Calculated properties

- PmPuO4 (No. 166): HSE06 hybrid DFT (remark: 4f levels left out) calculated bandgap energy 2.57 eV
- LiTl2PS4 (No. 70): r2SCAN+rVV10 effective mass of electrons in the layer plane 0.62 mₑ, DOS effective mass md* of the conduction band 3.2 mₑ, Nc at 300 K 1.4e+20 cm^-3, splitting between the lowest and second-lowest conduction bands 0.05 eV, hole effective mass 1.5 mₑ, in-plane mh* 1.1 mₑ
- Y3MgCuAu2In2 (No. 38): r2SCAN meta-GGA stiffness matrix element C11 93.7 GPa, stiffness matrix element C12 84.9 GPa, stiffness matrix element C13 68.8 GPa, stiffness matrix element C22 123 GPa, stiffness matrix element C23 50.3 GPa, stiffness matrix element C33 135 GPa
- Y2Zn2Ga3 (No. 63): r2SCAN meta-GGA Ga–Ga nearest-neighbor distance 2.43 Å, distance between the nearest zinc and gallium atoms 2.49 Å, distance between the nearest yttrium and gallium atoms 3.05 Å
- K3La2AcSe6 (No. 12): r2SCAN+rVV10 ΔE_hull 2 meV/atom, cohesive energy per atom 4.70 eV per atom, density 4.66 g/cm^3, DFT+SOC formation energy -2.094 eV per atom
- KBa2LaS4 (No. 10): r2SCAN+rVV10 shifted to the HSE06 gap long-wavelength refractive index 2.16, optical permittivity ε_opt 4.68, refractive index at 589 nm 2.29, long-wavelength refractive-index anisotropy 0.080, 589 nm birefringence 0.107, direct-transition absorption onset at α = 1 × 10⁴ cm⁻¹ 3.06 eV
- Sm3TiSb5 (No. 193), 121Sb Mössbauer spectrum: r2SCAN+rVV10 ⟨δ⟩ relative to InSb 0.29 mm/s
- Tc3NiP4 (No. 6): r2SCAN meta-GGA imaginary part of the interband dielectric function at 0.5 eV 27, imaginary part of the interband dielectric function at 0.75 eV 20, imaginary part of the interband dielectric function at 1 eV 19, imaginary part of the interband dielectric function at 1.25 eV 20, imaginary part of the interband dielectric function at 1.5 eV 23, imaginary part of the interband dielectric function at 2 eV 20
- MnAl5 (No. 189): r2SCAN meta-GGA reflectance (λ = 450 nm) 70 %, reflectance (λ = 550 nm) 72 %, reflectance (λ = 633 nm) 73 %, reflectance (λ = 650 nm) 73 %
- Sr2PtRhN2 (No. 47): r2SCAN meta-GGA rigidity modulus 50.4 GPa, Young's modulus (Y) 131 GPa, Poisson's ratio (μ) 0.30, density 7.46 g/cm^3, bulk modulus of elasticity 97.1 GPa, elastic anisotropy (universal index) 2.4
- Cu2Sb2S5 (C2/m): r2SCAN+rVV10 calculated band-gap energy (incl. SOC) 0.00 eV
- Ca2CdUS6 (R3): r2SCAN with spin–orbit coupling SOC-induced valence-band spin splitting 31 meV, CB spin splitting 23 meV, conduction band spin splitting parameter αc 0.07 eV Å